{"compound": "LaPdSb", "space_group": "P63/mmc", "method": "r2SCAN+rVV10", "E_form [eV/atom]": -1.26}
{"compound": "Sc2Nb3Ge4", "space_group": "P21/c", "method": "r2SCAN", "E_form [eV/atom]": -0.78}
{"compound": "Cs3SbSe3", "space_group": "P213, #198", "method": "r2SCAN+rVV10", "E_form [eV/atom]": -1.16}
{"compound": "C14H20O3", "space_group": "P-1", "method": "r2SCAN+rVV10", "E_form [eV/atom]": -0.21}
{"compound": "zinc gold indium sulfide Zn2AuInS4", "space_group": "I-42m, #121", "method": "r2SCAN", "E_form [eV/atom]": -0.67}
{"compound": "barium lutetium oxide BaLu2O4", "space_group": "Cmcm, #63", "method": "r2SCAN", "E_form [eV/atom]": -3.53}
{"compound": "ScAu8Zn4", "space_group": "I4/mmm", "method": "r2SCAN", "E_form [eV/atom]": -0.31}
{"compound": "ScPt2Ga2 intermetallic", "space_group": "P21/m, #11", "method": "r2SCAN", "E_form [eV/atom]": -0.94}
{"compound": "CaAu11In intermetallic", "space_group": "C2/m, #12", "method": "r2SCAN", "E_form [eV/atom]": -0.22}
{"compound": "TaFeOsAl intermetallic", "space_group": "F-43m, #216", "method": "r2SCAN", "E_form [eV/atom]": -0.46}
{"compound": "thallium cadmium aluminum fluoride TlCdAlF6", "space_group": "Imma, #74", "method": "r2SCAN", "E_form [eV/atom]": -3.00}
{"compound": "potassium copper fluoride KCu2F8", "space_group": "I422, #97", "method": "r2SCAN", "E_form [eV/atom]": -1.67}
{"compound": "rubidium barium tin antimonide Rb2BaSnSb2", "space_group": "Pmc21, #26", "method": "r2SCAN+rVV10", "E_form [eV/atom]": -0.73}
{"compound": "C4H4Mn3O10P2", "space_group": "P-1", "method": "r2SCAN+U+rVV10", "E_form [eV/atom]": -1.52}
{"compound": "NdIr3 intermetallic", "space_group": "R-3m, #166", "method": "r2SCAN", "E_form [eV/atom]": -0.58}
{"compound": "Ti6CrBi2", "space_group": "P-62m", "method": "r2SCAN", "E_form [eV/atom]": -0.10}
{"compound": "francium potassium molybdenum fluoride Fr2KMo3F12", "space_group": "R-3m, #166", "method": "r2SCAN+U", "E_form [eV/atom]": -2.90}
{"compound": "NaLiNb2O4", "space_group": "P-3m1", "method": "r2SCAN", "E_form [eV/atom]": -2.53}
{"compound": "Cu2O(SeO4)", "space_group": "C2/m", "method": "r2SCAN+U", "E_form [eV/atom]": -0.79}
{"compound": "InGaSn5 intermetallic", "space_group": "P4/mmm, #123", "method": "r2SCAN", "E_form [eV/atom]": 0.19}
{"compound": "calcium silver tungsten oxide Ca2AgWO6", "space_group": "P1, #1", "method": "r2SCAN", "E_form [eV/atom]": -2.33}
{"compound": "lead titanium vanadium oxide PbTiV2O8", "space_group": "Cc, #9", "method": "r2SCAN", "E_form [eV/atom]": -2.57}
{"compound": "thallium gold chloride Tl2AuCl4", "space_group": "P4/mmm, #123", "method": "r2SCAN+rVV10", "E_form [eV/atom]": -0.87}
{"compound": "thorium iridium antimonide ThIrSb", "space_group": "F-43m, #216", "method": "r2SCAN+rVV10", "E_form [eV/atom]": -1.02}
{"compound": "SrTi3Bi4", "space_group": "Fmmm", "method": "r2SCAN+rVV10", "E_form [eV/atom]": -0.52}
{"compound": "lanthanum nickel telluride La5Ni2Te", "space_group": "I4/mcm, #140", "method": "r2SCAN", "E_form [eV/atom]": -0.56}
{"compound": "Sc2RhAu intermetallic", "space_group": "P4/mmm, #123", "method": "r2SCAN", "E_form [eV/atom]": -0.94}
{"compound": "Eu(OH)2Br", "space_group": "P21/m", "method": "r2SCAN+rVV10", "E_form [eV/atom]": -1.96}
{"compound": "silver niobium selenide AgNb2Se4", "space_group": "P3m1, #156", "method": "r2SCAN+rVV10", "E_form [eV/atom]": -0.83}
{"compound": "magnesium nickel manganese oxide Mg30NiMnO32", "space_group": "P4/mmm, #123", "method": "r2SCAN+U", "E_form [eV/atom]": -2.96}
{"compound": "Ca4LaIn5 intermetallic", "space_group": "P4/mmm, #123", "method": "r2SCAN", "E_form [eV/atom]": -0.59}
{"compound": "calcium lanthanum tin nitride CaLa2SnN", "space_group": "P4/mmm, #123", "method": "r2SCAN+rVV10", "E_form [eV/atom]": -1.18}